{"formula": "Sr2Ir2Ge", "sg": "C2/c", "xc": "r²SCAN", "bulk modulus B0 [GPa]": 88}
{"formula": "MnP-type PdGe", "sg": "Pnma", "case": "interstitial B", "xc": "LDA", "binding energy of an extra boron atom to the host lattice [eV]": -2.57, "ΔV_rel(B_i) [Å^3]": 12.3, "change in the cell's net magnetic moment due to a single boron interstitial [Bohr magnetons]": 0.00}
{"formula": "NaLaScNbO6", "sg": "C2/m", "xc": "HSE06", "net spin moment [Bohr magnetons per atom]": 0.00}
{"formula": "Sc4HfN5", "sg": "Immm", "xc": "r²SCAN", "shear modulus G [GPa]": 179, "Young's modulus E [GPa]": 424}
{"formula": "SmTiGe", "sg": "P4/nmm", "xc": "r²SCAN", "remark": "4f moments left out", "largest local moment [Bohr magnetons]": 0.74, "saturation magnetisation μ_0M_s [T]": 0.26, "magnitude of the spin polarization at the Fermi level [%]": 9, "lowest energy among non-FM spin configurations, referenced to FM [meV per magnetic atom]": 7}
{"formula": "Ca3Zn2Sn3", "sg": "Cmcm", "case": "(010) slab", "xc": "RPBE", "RPBE ΔE_ads(*H) [eV]": 0.13, "*OH adsorption energy ΔE from RPBE [eV]": -1.18, "RPBE adsorption energy of H relative to that of OH [eV]": 1.31}
{"formula": "Ba3NiO4", "sg": "R-3c", "xc": "r²SCAN", "elongation of the equilibrium crystal shape": 1, "flatness of the Wulff polyhedron": 1.18, "largest {hkl} Wulff area fraction [%]": 51, "mean surface energy of the equilibrium morphology [J/m^2]": 0.674, "5 nm particle formation energy [eV atom⁻¹]": -2.273, "equilibrium morphology sphericity": 0.95}
{"formula": "L10 FeNi", "xc": "r²SCAN", "elongation of the equilibrium crystal shape": 1.03, "flatness of the Wulff polyhedron": 1, "largest {hkl} Wulff area fraction [%]": 40, "mean surface energy of the equilibrium morphology [J/m^2]": 2.494, "5 nm particle formation energy [eV atom⁻¹]": 0.112, "equilibrium morphology sphericity": 0.96}
{"formula": "UTcIr2", "sg": "P4/mmm", "xc": "r²SCAN", "heat of formation [eV atom⁻¹]": -0.58}
{"formula": "FeCd11As24", "sg": "C222", "xc": "r2SCAN+rVV10", "ρ_calc [g/cm3]": 5.81, "E_hull (compound itself excluded from the hull) [meV/atom]": 41, "cohesive energy Ec [eV atom⁻¹]": 2.68}
{"formula": "La2Mn2Si2C", "sg": "C2/m", "xc": "r²SCAN", "net spin moment [Bohr magnetons per atom]": 0.00}
{"formula": "RbGa7", "sg": "R-3m", "case": "(01-12) slab", "xc": "r²SCAN", "surface energy [J/m^2]": 0.53}